At the DFT (r2SCAN) level, HInSe2 (space group R3m) shows an average volume per atom of 25 Å³/atom.